Q: What does r2SCAN give for BiRh₃O₆ (#65)?
A: The F_vib including zero-point energy at 50 K is 68 meV/atom, the F_vib including zero-point energy at 100 K is 67 meV/atom, the F_vib including zero-point energy at 200 K is 58 meV/atom, the F_vib including zero-point energy at 298 K is 42 meV/atom, the F_vib including zero-point energy at 600 K is -41 meV/atom and the F_vib including zero-point energy at 1000 K is -208 meV/atom.

Task: estimate the r2SCAN+U result for BiMg₂FeO₆ (#146).
Answer: F_vib including zero-point energy at 50 K 67 meV/atom, F_vib including zero-point energy at 100 K 66 meV/atom, F_vib including zero-point energy at 200 K 59 meV/atom, F_vib including zero-point energy at 298 K 45 meV/atom, F_vib including zero-point energy at 600 K -34 meV/atom and F_vib including zero-point energy at 1000 K -195 meV/atom

Q: What does r2SCAN+U give for Ag₂CrF₅ (#71)?
A: The F_vib including zero-point energy at 50 K is 44 meV/atom, the F_vib including zero-point energy at 100 K is 40 meV/atom, the F_vib including zero-point energy at 200 K is 23 meV/atom, the F_vib including zero-point energy at 298 K is -3 meV/atom, the F_vib including zero-point energy at 600 K is -124 meV/atom and the F_vib including zero-point energy at 1000 K is -342 meV/atom.

Task: estimate the r2SCAN result for Sr₂BN₂I (#11).
Answer: F_vib including zero-point energy at 50 K 64 meV/atom, F_vib including zero-point energy at 100 K 60 meV/atom, F_vib including zero-point energy at 200 K 41 meV/atom, F_vib including zero-point energy at 298 K 15 meV/atom, F_vib including zero-point energy at 600 K -105 meV/atom and F_vib including zero-point energy at 1000 K -317 meV/atom

Task: estimate the r2SCAN+rVV10 result for Rb₂LiRhBr₆ (#164).
Answer: F_vib including zero-point energy at 50 K 21 meV/atom, F_vib including zero-point energy at 100 K 13 meV/atom, F_vib including zero-point energy at 200 K -16 meV/atom, F_vib including zero-point energy at 298 K -56 meV/atom, F_vib including zero-point energy at 600 K -224 meV/atom and F_vib including zero-point energy at 1000 K -507 meV/atom

Q: What does r2SCAN give for Zn₂VO₃(PO₄) (#8)?
A: The F_vib including zero-point energy at 50 K is 79 meV/atom, the F_vib including zero-point energy at 100 K is 77 meV/atom, the F_vib including zero-point energy at 200 K is 68 meV/atom, the F_vib including zero-point energy at 298 K is 51 meV/atom, the F_vib including zero-point energy at 600 K is -33 meV/atom and the F_vib including zero-point energy at 1000 K is -197 meV/atom.

Task: estimate the r2SCAN result for Pb₂Ge(SeO₃)₄ (#14).
Answer: F_vib including zero-point energy at 50 K 64 meV/atom, F_vib including zero-point energy at 100 K 61 meV/atom, F_vib including zero-point energy at 200 K 49 meV/atom, F_vib including zero-point energy at 298 K 29 meV/atom, F_vib including zero-point energy at 600 K -70 meV/atom and F_vib including zero-point energy at 1000 K -255 meV/atom

Task: estimate the r2SCAN+U result for MnSc₂VO₆ (#1).
Answer: F_vib including zero-point energy at 50 K 67 meV/atom, F_vib including zero-point energy at 100 K 66 meV/atom, F_vib including zero-point energy at 200 K 59 meV/atom, F_vib including zero-point energy at 298 K 45 meV/atom, F_vib including zero-point energy at 600 K -35 meV/atom and F_vib including zero-point energy at 1000 K -197 meV/atom

Task: estimate the r2SCAN result for orthorhombic SrSnO₃ (#62).
Answer: F_vib including zero-point energy at 50 K 58 meV/atom, F_vib including zero-point energy at 100 K 56 meV/atom, F_vib including zero-point energy at 200 K 45 meV/atom, F_vib including zero-point energy at 298 K 26 meV/atom, F_vib including zero-point energy at 600 K -71 meV/atom and F_vib including zero-point energy at 1000 K -255 meV/atom

Task: estimate the r2SCAN result for La(HCO₂)₃ (#160).
Answer: F_vib including zero-point energy at 50 K 152 meV/atom, F_vib including zero-point energy at 100 K 150 meV/atom, F_vib including zero-point energy at 200 K 141 meV/atom, F_vib including zero-point energy at 298 K 127 meV/atom, F_vib including zero-point energy at 600 K 55 meV/atom and F_vib including zero-point energy at 1000 K -82 meV/atom

Q: What does r2SCAN give for GaTiSbO₆ (#102)?
A: The F_vib including zero-point energy at 50 K is 74 meV/atom, the F_vib including zero-point energy at 100 K is 73 meV/atom, the F_vib including zero-point energy at 200 K is 67 meV/atom, the F_vib including zero-point energy at 298 K is 54 meV/atom, the F_vib including zero-point energy at 600 K is -21 meV/atom and the F_vib including zero-point energy at 1000 K is -175 meV/atom.

Task: estimate the r2SCAN+rVV10 result for Zr₂TeS₃ (#12).
Answer: F_vib including zero-point energy at 50 K 35 meV/atom, F_vib including zero-point energy at 100 K 32 meV/atom, F_vib including zero-point energy at 200 K 14 meV/atom, F_vib including zero-point energy at 298 K -14 meV/atom, F_vib including zero-point energy at 600 K -141 meV/atom and F_vib including zero-point energy at 1000 K -369 meV/atom

Q: What does r2SCAN+rVV10 give for AuGaSe₂ (#84)?
A: The F_vib including zero-point energy at 50 K is 24 meV/atom, the F_vib including zero-point energy at 100 K is 17 meV/atom, the F_vib including zero-point energy at 200 K is -11 meV/atom, the F_vib including zero-point energy at 298 K is -49 meV/atom, the F_vib including zero-point energy at 600 K is -210 meV/atom and the F_vib including zero-point energy at 1000 K is -483 meV/atom.

Task: estimate the r2SCAN+U result for HTB-FeF₃ (#63).
Answer: F_vib including zero-point energy at 50 K 54 meV/atom, F_vib including zero-point energy at 100 K 52 meV/atom, F_vib including zero-point energy at 200 K 41 meV/atom, F_vib including zero-point energy at 298 K 21 meV/atom, F_vib including zero-point energy at 600 K -78 meV/atom and F_vib including zero-point energy at 1000 K -266 meV/atom

Task: estimate the r2SCAN result for SrCa₂V₂O₈ (#148).
Answer: F_vib including zero-point energy at 50 K 67 meV/atom, F_vib including zero-point energy at 100 K 66 meV/atom, F_vib including zero-point energy at 200 K 55 meV/atom, F_vib including zero-point energy at 298 K 37 meV/atom, F_vib including zero-point energy at 600 K -55 meV/atom and F_vib including zero-point energy at 1000 K -232 meV/atom

Q: What does r2SCAN give for L21 Cu₂ZrAl?
A: The F_vib including zero-point energy at 50 K is 32 meV/atom, the F_vib including zero-point energy at 100 K is 28 meV/atom, the F_vib including zero-point energy at 200 K is 10 meV/atom, the F_vib including zero-point energy at 298 K is -19 meV/atom, the F_vib including zero-point energy at 600 K is -151 meV/atom and the F_vib including zero-point energy at 1000 K is -385 meV/atom.

Task: estimate the r2SCAN result for spinel CoRh₂S₄.
Answer: F_vib including zero-point energy at 50 K 47 meV/atom, F_vib including zero-point energy at 100 K 45 meV/atom, F_vib including zero-point energy at 200 K 34 meV/atom, F_vib including zero-point energy at 298 K 14 meV/atom, F_vib including zero-point energy at 600 K -89 meV/atom and F_vib including zero-point energy at 1000 K -283 meV/atom

Task: estimate the r2SCAN+rVV10 result for BaSbSe₂F (#2).
Answer: F_vib including zero-point energy at 50 K 24 meV/atom, F_vib including zero-point energy at 100 K 18 meV/atom, F_vib including zero-point energy at 200 K -7 meV/atom, F_vib including zero-point energy at 298 K -44 meV/atom, F_vib including zero-point energy at 600 K -199 meV/atom and F_vib including zero-point energy at 1000 K -465 meV/atom

Task: estimate the r2SCAN result for BaCaO₂ (#62).
Answer: F_vib including zero-point energy at 50 K 44 meV/atom, F_vib including zero-point energy at 100 K 41 meV/atom, F_vib including zero-point energy at 200 K 27 meV/atom, F_vib including zero-point energy at 298 K 3 meV/atom, F_vib including zero-point energy at 600 K -110 meV/atom and F_vib including zero-point energy at 1000 K -317 meV/atom

Task: estimate the r2SCAN result for Li₄TaN₃ (#73).
Answer: F_vib including zero-point energy at 50 K 79 meV/atom, F_vib including zero-point energy at 100 K 78 meV/atom, F_vib including zero-point energy at 200 K 72 meV/atom, F_vib including zero-point energy at 298 K 60 meV/atom, F_vib including zero-point energy at 600 K -10 meV/atom and F_vib including zero-point energy at 1000 K -157 meV/atom

Task: estimate the r2SCAN result for SrSiF (R-3m).
Answer: F_vib including zero-point energy at 50 K 40 meV/atom, F_vib including zero-point energy at 100 K 37 meV/atom, F_vib including zero-point energy at 200 K 23 meV/atom, F_vib including zero-point energy at 298 K -1 meV/atom, F_vib including zero-point energy at 600 K -116 meV/atom and F_vib including zero-point energy at 1000 K -328 meV/atom

Q: What does r2SCAN+U give for Sr2FeTaO6 (P21/c)?
A: The F_vib including zero-point energy at 50 K is 58 meV/atom, the F_vib including zero-point energy at 100 K is 56 meV/atom, the F_vib including zero-point energy at 200 K is 44 meV/atom, the F_vib including zero-point energy at 298 K is 25 meV/atom, the F_vib including zero-point energy at 600 K is -73 meV/atom and the F_vib including zero-point energy at 1000 K is -259 meV/atom.

Task: estimate the r2SCAN result for TbFe₂B₂ (#139).
Answer: F_vib including zero-point energy at 50 K 57 meV/atom, F_vib including zero-point energy at 100 K 56 meV/atom, F_vib including zero-point energy at 200 K 45 meV/atom, F_vib including zero-point energy at 298 K 26 meV/atom, F_vib including zero-point energy at 600 K -69 meV/atom and F_vib including zero-point energy at 1000 K -252 meV/atom

Task: estimate the r2SCAN result for MgZr3N (Pm-3m).
Answer: F_vib including zero-point energy at 50 K 44 meV/atom, F_vib including zero-point energy at 100 K 41 meV/atom, F_vib including zero-point energy at 200 K 27 meV/atom, F_vib including zero-point energy at 298 K 3 meV/atom, F_vib including zero-point energy at 600 K -111 meV/atom and F_vib including zero-point energy at 1000 K -320 meV/atom

Q: What does r2SCAN give for monoclinic ErO(OH)?
A: The F_vib including zero-point energy at 50 K is 119 meV/atom, the F_vib including zero-point energy at 100 K is 118 meV/atom, the F_vib including zero-point energy at 200 K is 109 meV/atom, the F_vib including zero-point energy at 298 K is 94 meV/atom, the F_vib including zero-point energy at 600 K is 14 meV/atom and the F_vib including zero-point energy at 1000 K is -142 meV/atom.

Task: estimate the r2SCAN result for Sr₃MgIrO₆ (#167).
Answer: F_vib including zero-point energy at 50 K 55 meV/atom, F_vib including zero-point energy at 100 K 53 meV/atom, F_vib including zero-point energy at 200 K 42 meV/atom, F_vib including zero-point energy at 298 K 23 meV/atom, F_vib including zero-point energy at 600 K -75 meV/atom and F_vib including zero-point energy at 1000 K -262 meV/atom

Q: What does r2SCAN give for Ti(SeO₃)₂ (#14)?
A: The F_vib including zero-point energy at 50 K is 69 meV/atom, the F_vib including zero-point energy at 100 K is 67 meV/atom, the F_vib including zero-point energy at 200 K is 56 meV/atom, the F_vib including zero-point energy at 298 K is 38 meV/atom, the F_vib including zero-point energy at 600 K is -53 meV/atom and the F_vib including zero-point energy at 1000 K is -229 meV/atom.

Task: estimate the r2SCAN+U result for MnH₂CPO₆ (#12).
Answer: F_vib including zero-point energy at 50 K 135 meV/atom, F_vib including zero-point energy at 100 K 134 meV/atom, F_vib including zero-point energy at 200 K 126 meV/atom, F_vib including zero-point energy at 298 K 114 meV/atom, F_vib including zero-point energy at 600 K 47 meV/atom and F_vib including zero-point energy at 1000 K -87 meV/atom

Q: What does r2SCAN give for NdZnPO (R-3m)?
A: The F_vib including zero-point energy at 50 K is 43 meV/atom, the F_vib including zero-point energy at 100 K is 40 meV/atom, the F_vib including zero-point energy at 200 K is 26 meV/atom, the F_vib including zero-point energy at 298 K is 2 meV/atom, the F_vib including zero-point energy at 600 K is -113 meV/atom and the F_vib including zero-point energy at 1000 K is -322 meV/atom.

Q: What does r2SCAN give for X2 phase Y₂SiO₅?
A: The F_vib including zero-point energy at 50 K is 76 meV/atom, the F_vib including zero-point energy at 100 K is 75 meV/atom, the F_vib including zero-point energy at 200 K is 67 meV/atom, the F_vib including zero-point energy at 298 K is 51 meV/atom, the F_vib including zero-point energy at 600 K is -29 meV/atom and the F_vib including zero-point energy at 1000 K is -190 meV/atom.

Task: estimate the r2SCAN result for Hf₂TiN (#71).
Answer: F_vib including zero-point energy at 50 K 47 meV/atom, F_vib including zero-point energy at 100 K 44 meV/atom, F_vib including zero-point energy at 200 K 29 meV/atom, F_vib including zero-point energy at 298 K 4 meV/atom, F_vib including zero-point energy at 600 K -111 meV/atom and F_vib including zero-point energy at 1000 K -320 meV/atom

Task: estimate the r2SCAN result for Th(SO4)(OH)2 (Pnma).
Answer: F_vib including zero-point energy at 50 K 125 meV/atom, F_vib including zero-point energy at 100 K 124 meV/atom, F_vib including zero-point energy at 200 K 115 meV/atom, F_vib including zero-point energy at 298 K 100 meV/atom, F_vib including zero-point energy at 600 K 24 meV/atom and F_vib including zero-point energy at 1000 K -125 meV/atom